DFT results

MS1 run on defect chalcopyrite ZnAl2Se4 finished: energy difference ΔE with respect to the P-42m phase = -11.33 meV per atom